First-principles data

r²SCAN + spin-orbit coupling run on V₅CrFe₂ in I4/mmm finished: anisotropy constant K = 0.096 MJ/m³, magnetocrystalline anisotropy (MCA) = 0.0076 meV per magnetic atom
r²SCAN + spin-orbit coupling run on Ni12Al3Ge in P4/mmm finished: anisotropy constant K = 0.022 MJ/m³, magnetocrystalline anisotropy (MCA) = 0.0022 meV per magnetic atom
r²SCAN + spin-orbit coupling run on ZrMnGe in Pnma finished: anisotropy constant K = 0.0052 MJ/m³, magnetocrystalline anisotropy (MCA) = 0.0017 meV per magnetic atom
r²SCAN + spin-orbit coupling run on Mn2MoAl in P4/mmm finished: anisotropy constant K = 0.33 MJ/m³, magnetocrystalline anisotropy (MCA) = 0.059 meV per magnetic atom, μ₀H_K = 0.77 T, magnetic hardness parameter √(K/(μ₀M_s²)) = 0.60, theoretical (BH)_max = 228 kJ/m³
r²SCAN + spin-orbit coupling run on CoNi₃Pt in P2₁/m finished: anisotropy constant K = 0.65 MJ/m³, magnetocrystalline anisotropy (MCA) = 0.059 meV per magnetic atom, μ₀H_K = 1.8 T, magnetic hardness parameter √(K/(μ₀M_s²)) = 0.98, theoretical (BH)_max = 169 kJ/m³
r²SCAN + spin-orbit coupling run on HfNbMn₂ in I4/mmm finished: anisotropy constant K = -0.44 MJ/m³, magnetocrystalline anisotropy (MCA) = -0.095 meV per magnetic atom
r²SCAN + spin-orbit coupling run on monoclinic CrCl₃ finished: anisotropy constant K = 0.00 MJ/m³, magnetocrystalline anisotropy (MCA) = 0.00 meV per magnetic atom
r²SCAN + spin-orbit coupling run on Ti4CoZn in P4/mmm finished: anisotropy constant K = -0.048 MJ/m³, magnetocrystalline anisotropy (MCA) = -0.027 meV per magnetic atom